Relaxed structures from a DFT study of Cu on Zn's site at the S core of the 30° Shockley partial in ZnS (F-43m)

They can include metastable forms and reference structures, such as a clean host or a free molecule. Learned potentials proposed many of the starting structures, and made any amorphous part.

The defect in the dipole's cell (CuS288Zn287, charge -1), relaxed in r2SCAN:
576
Lattice="20.4859 -18.6917 0.9476 19.2474 18.6917 -1.1336 0 0 15.2456" pbc="T T T"
S 10.459 8.934 -0.541
Zn 12.67 9.683 -0.451
Zn 25.908 9.779 -0.539
S 12.691 12.046 -0.456
S 25.899 12.081 -0.508
S 14.926 5.823 -0.385
S 21.564 5.837 -0.36
Zn 17.119 6.592 -0.355
Zn 23.74 6.646 -0.425
S 17.108 8.934 -0.395
S 23.72 8.961 -0.448
Zn 19.308 9.719 -0.395
S 19.317 12.052 -0.38
Zn 14.911 12.804 -0.389
Zn 21.525 12.856 -0.415
S 21.551 15.181 -0.352
Zn 21.619 3.512 -0.272
Zn 17.18 15.942 -0.31
S 24.026 -0.404 -0.069
Zn 19.605 0.391 -0.085
Zn 26.152 0.441 -0.101
Zn 13.007 0.375 -0.033
S 15.377 -3.502 0.141
S 22.005 -3.502 0.094
Zn 17.546 -2.718 0.083
Zn 24.197 -2.745 0.12
S 26.524 -6.595 0.246
S 28.747 -3.445 0.224
S 13.254 -6.624 0.319
Zn 28.736 -5.836 0.317
Zn 11.002 -2.68 0.309
Zn 8.857 -5.813 0.523
Zn 30.987 -2.778 0.539
S 8.833 -3.526 0.582
S 35.438 -3.539 0.623
Zn 4.526 -2.691 0.713
S 37.763 -0.406 0.75
S 4.572 -0.365 0.835
S 31.176 -0.398 0.802
Zn 35.602 0.39 0.797
Zn 8.995 0.323 0.907
Zn 2.421 0.412 0.911
S 35.746 2.719 0.978
Zn 4.852 3.507 1.111
Zn 31.472 3.607 1.107
S 31.451 5.899 1.171
Zn 29.252 0.629 1.314
S 9.318 2.681 1.279
S 29.257 2.873 1.345
Zn 7.126 6.593 1.298
Zn 27.026 6.694 1.348
S 11.564 5.765 1.435
S 27.016 8.992 1.354
Zn 24.814 12.878 1.41
Zn 11.56 3.363 1.489
S 24.86 5.857 1.477
Zn 13.763 6.545 1.507
Zn 20.438 6.614 1.543
S 13.778 8.91 1.461
S 20.417 8.943 1.51
Zn 15.984 9.685 1.507
Zn 22.611 9.745 1.463
S 16.006 12.033 1.517
S 22.61 12.064 1.484
Zn 18.218 12.821 1.528
S 16.132 2.717 1.626
S 22.743 2.718 1.642
Zn 18.309 3.492 1.646
Zn 24.889 3.546 1.558
S 18.251 5.828 1.558
S 18.255 15.159 1.589
Zn 20.476 15.966 1.562
S 20.733 -0.398 1.834
S 27.325 -0.386 1.833
Zn 16.308 0.382 1.822
Zn 22.894 0.394 1.819
S 14.163 -0.398 1.877
S 23.087 -15.94 2.034
S 18.681 -3.5 1.997
S 25.356 -3.493 2.046
Zn 14.244 -2.715 2.045
Zn 20.863 -2.73 1.986
Zn 18.715 -15.169 2.058
S 18.766 -12.836 2.126
S 25.379 -12.828 2.142
Zn 20.981 -12.054 2.109
S 20.989 -9.715 2.124
Zn 23.2 -8.952 2.141
S 16.55 -6.607 2.131
S 23.186 -6.604 2.098
Zn 25.391 -5.853 2.142
Zn 18.738 -5.828 2.085
Zn 27.563 -2.757 2.093
Zn 14.413 -12.024 2.202
S 14.388 -9.717 2.23
S 27.622 -9.729 2.219
Zn 16.584 -8.925 2.157
S 29.847 -6.607 2.241
Zn 12.148 -5.837 2.235
S 12.104 -3.552 2.189
Zn 29.838 -8.986 2.3
Zn 9.973 -8.926 2.371
S 9.956 -6.633 2.406
Zn 32.072 -5.885 2.392
S 32.107 -3.518 2.448
Zn 34.35 -2.77 2.531
Zn 7.793 -2.689 2.519
S 5.573 -3.506 2.609
S 34.477 -0.419 2.691
Zn 32.35 0.431 2.731
Zn 38.872 0.398 2.666
S 1.299 -0.388 2.803
S 7.819 -0.395 2.751
Zn 5.693 0.39 2.761
Zn 34.699 3.534 2.893
S 5.932 2.737 3.025
S 32.483 2.739 2.997
Zn 30.354 6.683 3.092
Zn 8.207 3.42 3.174
S 8.223 5.803 3.209
S 28.147 5.924 3.242
Zn 28.12 3.641 3.263
Zn 10.447 6.534 3.326
S 10.455 8.917 3.269
Zn 25.904 9.766 3.271
S 25.893 12.066 3.304
S 12.768 2.675 3.435
S 14.913 5.808 3.424
Zn 23.737 6.64 3.386
S 17.1 8.925 3.416
S 23.715 8.954 3.363
Zn 12.665 9.673 3.36
Zn 19.301 9.712 3.416
S 12.687 12.038 3.354
S 19.31 12.045 3.43
Zn 14.907 12.798 3.422
Zn 21.518 12.847 3.398
S 26.012 2.743 3.468
Zn 14.95 3.456 3.507
Zn 21.617 3.508 3.539
S 21.56 5.833 3.451
Zn 17.108 6.582 3.455
S 21.539 15.172 3.458
Zn 17.176 15.939 3.501
S 19.449 2.717 3.563
S 10.924 -0.533 3.712
S 17.445 -0.394 3.742
S 24.026 -0.405 3.741
Zn 19.605 0.388 3.726
Zn 26.152 0.439 3.71
Zn 12.977 0.335 3.783
Zn 22.011 -15.17 3.946
S 22.004 -3.502 3.905
Zn 17.548 -2.721 3.896
Zn 24.195 -2.746 3.932
S 19.781 -15.958 3.959
S 22.066 -12.827 4.014
Zn 17.686 -12.045 4.038
Zn 19.883 -8.94 4.029
S 19.859 -6.606 3.995
Zn 15.431 -5.821 4.039
Zn 22.056 -5.842 3.996
S 15.38 -3.507 3.955
S 28.747 -3.447 4.037
S 15.478 -12.839 4.098
Zn 24.294 -12.071 4.051
S 17.68 -9.719 4.059
S 24.305 -9.716 4.054
Zn 26.524 -8.971 4.123
Zn 13.284 -8.934 4.146
S 13.255 -6.633 4.138
S 26.524 -6.601 4.062
Zn 28.734 -5.839 4.131
Zn 11.014 -2.731 4.147
S 11.083 -9.713 4.262
Zn 8.854 -5.847 4.33
S 8.836 -3.566 4.391
S 35.434 -3.544 4.434
Zn 30.986 -2.78 4.351
Zn 4.514 -2.707 4.532
S 4.552 -0.383 4.647
S 31.175 -0.4 4.614
S 37.758 -0.409 4.562
Zn 35.598 0.389 4.609
Zn 2.411 0.408 4.721
Zn 9.098 0.273 4.789
S 35.744 2.719 4.79
Zn 4.862 3.488 4.946
Zn 31.471 3.607 4.92
S 31.449 5.898 4.984
Zn 29.251 0.627 5.126
S 9.337 2.652 5.085
Zn 7.143 6.546 5.13
S 29.256 2.871 5.157
S 11.565 5.758 5.247
Zn 27.025 6.688 5.159
S 27.015 8.984 5.165
Zn 24.806 12.861 5.224
Zn 11.57 3.358 5.308
S 24.858 5.854 5.288
Zn 13.762 6.541 5.32
S 13.775 8.906 5.273
S 20.411 8.936 5.32
Zn 15.981 9.681 5.319
Zn 22.606 9.736 5.275
S 16.002 12.03 5.328
S 22.601 12.053 5.296
Zn 18.214 12.818 5.34
S 16.125 2.713 5.432
Zn 24.889 3.543 5.369
S 18.246 5.824 5.367
Zn 20.433 6.608 5.353
S 18.25 15.156 5.4
Zn 20.471 15.962 5.374
S 22.742 2.716 5.453
Zn 18.303 3.488 5.454
S 20.735 -0.399 5.645
S 27.324 -0.387 5.644
Zn 16.307 0.38 5.634
Zn 22.895 0.393 5.63
S 14.165 -0.406 5.688
S 23.09 -15.945 5.849
S 18.682 -3.502 5.81
Zn 20.863 -2.731 5.798
Zn 18.713 -15.169 5.871
S 18.763 -12.836 5.938
Zn 20.978 -12.054 5.922
S 20.985 -9.715 5.936
S 16.549 -6.609 5.944
S 23.183 -6.603 5.91
Zn 18.737 -5.829 5.897
S 25.355 -3.494 5.857
Zn 27.562 -2.758 5.905
Zn 14.248 -2.72 5.86
S 25.384 -12.845 5.958
Zn 14.411 -12.026 6.015
S 27.626 -9.763 6.034
S 14.387 -9.719 6.046
Zn 23.196 -8.952 5.953
Zn 16.582 -8.927 5.969
Zn 25.389 -5.853 5.954
S 12.113 -3.568 6.026
Zn 29.835 -8.998 6.111
S 29.846 -6.617 6.052
Zn 12.146 -5.853 6.058
Zn 9.973 -8.938 6.183
S 9.956 -6.648 6.217
Zn 32.07 -5.891 6.203
S 32.106 -3.522 6.259
Zn 34.349 -2.772 6.343
Zn 7.769 -2.691 6.305
S 5.556 -3.53 6.42
S 7.834 -0.448 6.521
S 34.476 -0.422 6.504
Zn 32.35 0.43 6.543
Zn 38.87 0.397 6.478
S 1.295 -0.392 6.614
Zn 5.746 0.347 6.556
Zn 34.698 3.533 6.706
S 5.955 2.707 6.845
S 32.482 2.739 6.809
Zn 30.353 6.684 6.906
Zn 8.252 3.296 7.038
S 8.239 5.734 7.034
Zn 28.12 3.641 7.075
S 28.147 5.923 7.055
Zn 10.441 6.524 7.139
S 10.453 8.909 7.08
Zn 25.903 9.76 7.083
S 25.893 12.057 7.115
S 14.917 5.808 7.235
Zn 23.737 6.636 7.197
S 17.101 8.925 7.227
S 23.714 8.95 7.174
Zn 12.663 9.671 7.171
Zn 19.301 9.711 7.227
S 12.687 12.036 7.166
S 19.308 12.044 7.242
Zn 14.906 12.798 7.233
Zn 21.516 12.847 7.209
S 12.773 2.673 7.251
S 26.012 2.743 7.28
Zn 14.95 3.454 7.317
Zn 21.617 3.507 7.349
S 21.56 5.832 7.261
Zn 17.11 6.582 7.266
S 21.536 15.171 7.268
Zn 17.177 15.939 7.314
S 19.448 2.717 7.372
Zn 19.61 0.389 7.536
Zn 26.152 0.439 7.521
S 10.877 -0.485 7.577
S 17.451 -0.395 7.55
S 24.026 -0.405 7.553
Zn 12.965 0.309 7.58
S 22.003 -3.501 7.717
Zn 17.549 -2.721 7.709
Zn 24.195 -2.745 7.743
S 19.781 -15.959 7.77
Zn 22.012 -15.172 7.759
S 22.066 -12.829 7.824
Zn 19.881 -8.939 7.841
S 19.858 -6.606 7.807
Zn 22.055 -5.841 7.807
S 15.383 -3.509 7.772
S 28.746 -3.45 7.847
S 15.477 -12.839 7.911
Zn 24.294 -12.074 7.86
Zn 17.685 -12.045 7.85
S 17.679 -9.719 7.872
S 24.305 -9.718 7.862
Zn 26.526 -8.978 7.926
S 26.524 -6.606 7.869
Zn 15.431 -5.822 7.853
Zn 28.734 -5.842 7.94
Zn 10.998 -2.705 7.941
Zn 13.283 -8.935 7.963
S 13.256 -6.635 7.961
S 11.082 -9.712 8.08
Zn 8.855 -5.851 8.14
S 8.832 -3.578 8.182
S 35.435 -3.544 8.246
Zn 30.986 -2.781 8.162
Zn 4.512 -2.704 8.341
S 4.558 -0.384 8.447
S 31.175 -0.4 8.426
S 37.761 -0.409 8.377
Zn 35.601 0.388 8.421
Zn 2.421 0.407 8.525
S 35.744 2.718 8.601
Zn 4.875 3.487 8.747
Zn 31.471 3.607 8.732
S 31.449 5.899 8.797
Zn 29.252 0.628 8.938
Zn 7.149 6.544 8.922
S 9.413 2.63 8.989
S 29.256 2.872 8.969
Zn 27.026 6.692 8.972
S 27.016 8.988 8.98
Zn 24.802 12.852 9.033
Zn 11.606 3.408 9.132
S 11.582 5.79 9.062
S 24.859 5.856 9.1
Zn 13.779 6.558 9.132
S 13.783 8.919 9.084
S 20.413 8.937 9.131
Zn 15.988 9.689 9.131
Zn 22.607 9.734 9.086
S 16.007 12.037 9.14
S 22.598 12.05 9.107
S 16.132 2.719 9.244
Zn 24.889 3.545 9.181
S 18.251 5.827 9.178
Zn 20.437 6.61 9.165
Zn 18.219 12.823 9.152
S 18.256 15.16 9.213
Zn 20.478 15.966 9.187
S 22.742 2.718 9.264
Zn 18.309 3.492 9.265
Zn 9.703 0.242 9.388
Zn 16.32 0.387 9.441
Zn 22.895 0.394 9.442
S 14.183 -0.403 9.485
S 20.735 -0.397 9.459
S 27.325 -0.387 9.456
S 18.683 -3.5 9.623
Zn 20.864 -2.729 9.611
S 23.097 -15.945 9.658
Zn 18.713 -15.169 9.682
S 18.763 -12.837 9.749
Zn 20.978 -12.054 9.731
S 20.986 -9.714 9.746
S 23.184 -6.603 9.719
Zn 18.738 -5.827 9.71
S 25.355 -3.493 9.667
Zn 27.562 -2.758 9.715
Zn 14.244 -2.716 9.672
S 25.387 -12.844 9.763
Zn 14.412 -12.025 9.828
S 27.628 -9.763 9.837
Zn 23.196 -8.951 9.761
Zn 16.583 -8.926 9.782
S 16.551 -6.608 9.758
Zn 25.39 -5.853 9.76
S 12.101 -3.546 9.83
S 14.388 -9.719 9.86
Zn 29.836 -8.996 9.92
S 29.846 -6.615 9.862
Zn 12.139 -5.833 9.87
Zn 9.972 -8.926 9.999
S 9.951 -6.634 10.039
Zn 32.071 -5.889 10.014
S 32.107 -3.521 10.07
Zn 7.749 -2.72 10.083
S 5.542 -3.542 10.229
Zn 34.35 -2.771 10.154
S 7.777 -0.501 10.338
S 34.477 -0.421 10.315
Zn 5.747 0.395 10.341
Zn 38.88 0.397 10.29
S 1.308 -0.388 10.428
Zn 32.35 0.43 10.354
Zn 34.699 3.532 10.517
S 32.483 2.739 10.62
S 5.975 2.735 10.651
Zn 30.353 6.688 10.718
S 8.24 5.778 10.842
Zn 8.281 3.357 10.875
Zn 28.12 3.643 10.887
S 28.148 5.926 10.867
S 10.458 8.926 10.892
Zn 25.908 9.772 10.896
S 25.899 12.072 10.928
S 14.93 5.824 11.048
Zn 10.448 6.542 10.954
Zn 23.74 6.643 11.009
S 17.109 8.934 11.039
S 23.719 8.957 10.986
Zn 12.668 9.68 10.983
Zn 19.309 9.719 11.039
S 12.69 12.044 10.977
Zn 14.91 12.803 11.045
Zn 21.524 12.856 11.02
S 12.798 2.703 11.071
S 26.012 2.745 11.092
Zn 14.973 3.473 11.134
S 21.563 5.836 11.073
Zn 17.122 6.592 11.078
S 19.316 12.052 11.054
S 21.55 15.18 11.082
Zn 17.181 15.942 11.126
S 19.45 2.72 11.185
Zn 21.619 3.511 11.162
Zn 26.152 0.441 11.333
S 10.891 -0.403 11.396
S 17.447 -0.391 11.366
S 24.026 -0.404 11.365
Zn 13.003 0.346 11.362
Zn 19.608 0.392 11.351
S 22.005 -3.501 11.529
Zn 17.549 -2.717 11.52
S 19.783 -15.958 11.58
Zn 22.014 -15.172 11.563
S 22.067 -12.828 11.633
S 19.86 -6.605 11.618
Zn 22.057 -5.841 11.618
S 15.381 -3.502 11.583
Zn 24.197 -2.744 11.554
S 15.479 -12.84 11.722
Zn 24.294 -12.07 11.662
Zn 17.686 -12.045 11.661
S 17.682 -9.719 11.683
S 24.305 -9.714 11.669
Zn 26.525 -8.97 11.726
Zn 19.884 -8.939 11.652
S 26.525 -6.6 11.677
Zn 15.431 -5.816 11.665
Zn 28.735 -5.838 11.75
S 28.747 -3.447 11.658
Zn 10.965 -2.655 11.719
Zn 13.283 -8.926 11.774
S 13.254 -6.625 11.768
S 11.083 -9.706 11.892
Zn 8.857 -5.812 11.96
S 8.817 -3.535 12.009
Zn 30.987 -2.779 11.973
S 35.438 -3.54 12.057
Zn 4.527 -2.688 12.15
S 31.175 -0.399 12.236
S 37.764 -0.407 12.186
Zn 35.603 0.389 12.231
S 4.586 -0.365 12.263
Zn 2.438 0.408 12.34
S 35.746 2.719 12.412
Zn 4.865 3.499 12.54
Zn 31.472 3.608 12.542
S 31.451 5.9 12.607
Zn 29.252 0.63 12.749
Zn 7.135 6.585 12.715
S 9.403 2.669 12.799
S 29.257 2.873 12.78
Zn 27.027 6.698 12.784
S 27.018 8.995 12.792
Zn 24.816 12.885 12.841
Zn 11.58 3.412 12.933
S 11.59 5.806 12.873
S 24.861 5.859 12.912
Zn 13.784 6.569 12.941
S 13.788 8.929 12.896
S 20.42 8.945 12.944
Zn 15.993 9.695 12.942
Zn 22.614 9.748 12.897
S 22.613 12.066 12.918
Zn 24.89 3.548 12.992
S 18.255 5.831 12.992
Zn 20.441 6.616 12.977
S 16.011 12.042 12.951
Zn 18.223 12.826 12.963
S 18.26 15.164 13.025
Zn 20.482 15.969 12.997
S 16.136 2.722 13.061
S 22.743 2.719 13.076
Zn 18.313 3.495 13.079
Cu 9.76 0.405 13.164
S 14.157 -0.389 13.302
S 20.735 -0.397 13.27
S 27.325 -0.386 13.267
Zn 16.305 0.387 13.253
Zn 22.895 0.396 13.254
S 18.683 -3.499 13.433
Zn 20.865 -2.729 13.422
S 23.095 -15.941 13.466
Zn 18.715 -15.169 13.491
Zn 20.981 -12.054 13.541
S 23.186 -6.602 13.531
Zn 18.74 -5.827 13.52
S 25.356 -3.492 13.479
Zn 27.563 -2.757 13.527
Zn 14.237 -2.705 13.478
S 18.766 -12.836 13.56
S 25.384 -12.831 13.57
Zn 14.413 -12.025 13.637
S 20.988 -9.714 13.557
S 27.625 -9.733 13.646
Zn 23.199 -8.95 13.571
Zn 16.585 -8.925 13.592
S 16.553 -6.607 13.567
Zn 25.391 -5.851 13.571
S 12.086 -3.519 13.613
S 14.39 -9.718 13.668
Zn 29.839 -8.985 13.731
S 29.848 -6.606 13.674
Zn 12.139 -5.81 13.672
Zn 9.974 -8.916 13.809
S 9.954 -6.622 13.849
Zn 32.073 -5.884 13.826
S 32.108 -3.517 13.882
Zn 7.79 -2.637 13.936
S 5.577 -3.502 14.042
Zn 34.351 -2.769 13.965
S 34.478 -0.419 14.125
Zn 38.881 0.398 14.1
S 1.311 -0.385 14.237
S 7.832 -0.374 14.176
Zn 5.732 0.41 14.177
Zn 32.351 0.431 14.164
Zn 34.7 3.533 14.327
S 32.484 2.739 14.431
S 5.951 2.761 14.458
Zn 30.354 6.688 14.527
Zn 8.232 3.47 14.593
S 8.224 5.845 14.645
Zn 28.12 3.644 14.698
S 28.148 5.927 14.677
Zn 10.453 6.552 14.758
S 12.791 2.706 14.878
S 26.012 2.745 14.903
Zn 14.97 3.474 14.948
S 19.451 2.72 14.998
S 10.917 -0.444 15.142
S 17.443 -0.391 15.174
S 19.783 -15.957 15.391
Zn 22.012 -15.169 15.372
S 22.067 -12.826 15.445
S 19.861 -6.606 15.429
Zn 22.058 -5.842 15.43
S 15.48 -12.839 15.533
Zn 24.294 -12.067 15.473
Zn 17.688 -12.045 15.472
S 17.683 -9.719 15.494
S 24.306 -9.712 15.483
Zn 26.524 -8.963 15.544
Zn 19.885 -8.939 15.463
Zn 15.431 -5.816 15.472
Zn 13.284 -8.926 15.578
S 11.084 -9.707 15.698
